PBEsol gives the (001) surface of wolframite-type MgWO4 (P2/c) (10.0 Å film) (remark: doubtful: it includes the strain energy of another functional's geometry) a surface energy of 1.3 J/m2. PBE gives the MgZnO2(10-10) surface (R-3m, No. 166) (4.4 Å thick layer) a surface energy of 1.7 J/m2. PBE gives the (100) surface of CoPtNi (Imm2) (4.0 Å film) a surface energy of 2.1 J/m2. PBEsol gives the Zr3Al(111) surface (Pm-3m, No. 221) (7.5 Å thick layer) a surface energy of 1.9 J/m2. PBEsol gives the (100) surface of CeRu2Si2 (I4/mmm) (8.3 Å film) a surface energy of 2.3 J/m2. PBE+rVV10L gives the TiW(010) surface (Cmmm, No. 65) (11.4 Å thick layer) (remark: doubtful: it includes the strain energy of another functional's geometry) a surface energy of 2.7 J/m2. RPBE gives the TiCrC2(11-20) surface (R-3m, No. 166) (4.4 Å thick layer) (remark: doubtful: it includes the strain energy of another functional's geometry) a surface energy of 2.7 J/m2. SCAN predicts that the GeSi2N4(010) surface (P21/m, No. 11) (7.4 Å thick layer) (remark: doubtful: it includes the strain energy of another functional's geometry) has a surface energy of 2.7 J/m2. PBE predicts that the Ge2BiSbTe5(010) surface (Cm, No. 8) (6.2 Å thick layer) has a surface energy of 0.1 J/m2. CHGNet 0.3.0 (machine-learned potential) predicts that the Au3Mg2(0001) surface (P-3m1, No. 164) (16.8 Å thick layer) has a surface energy of 0.1 J/m2. SevenNet-l3i5 (machine-learned potential) predicts that the CoNiIn2(110) surface (P4/mmm, No. 123) (4.4 Å thick layer) has a surface energy of 0.8 J/m2. SevenNet-0 (machine-learned potential) gives the (11-20) surface of Cd2MgS3 (P3m1) (4.1 Å film) a surface energy of 0.4 J/m2. CHGNet 0.3.0 (machine-learned potential) gives the MnBi(11-20) surface (P63/mmc, No. 194) (6.2 Å thick layer) a surface energy of 0.5 J/m2. PET-MAD-S 1.6+D3(BJ) (machine-learned potential) predicts that the GaAlPSb(11-20) surface (R3m, No. 160) (4.1 Å thick layer) has a surface energy of 0.7 J/m2. LDA predicts that the InGaAl2N4(11-20) surface (P3m1, No. 156) (8.1 Å thick layer) (remark: doubtful: it includes the strain energy of another functional's geometry) has a surface energy of 1.8 J/m2. MACE-MPA-0 (machine-learned potential) predicts that the HfZrO4(010) surface (Pmmn, No. 59) (7.1 Å thick layer) has a surface energy of 0.9 J/m2.